Crystal  Symmetry  System  Functional  Result
antifluorite Li2S  Fm-3m  -  LDA  calculated widest band gap in the vicinity of the Fermi level 3.116 eV; calculated E_gap (HOMO-LUMO) 3.116 eV
L12 FeNi3  Pm-3m  -  GGA-PBEsol  ΔEf -0.09 eV atom⁻¹
tetragonal Al4CoRu  I4/mmm  -  GGA-PBE  theoretical density 4.609 g/cc; avg. NN distance rNN 2.506 Å; mean interatomic distance between cobalt and its 10 nearest neighbouring atoms 2.554 Å
(100) tetragonal Pd2SrAs2 surface  P4/nmm  6.7 Å film  optB86b-vdW  electronic DOS in a window of about ±0.2 eV centered on the Fermi energy 0.740 states/eV per atom